First-principles data

According to PBE, BeCd2ZnSe4 (space group Pm) (+0.75% biaxial strain in the (100) plane) has a calculated energy gap of 1.0 eV.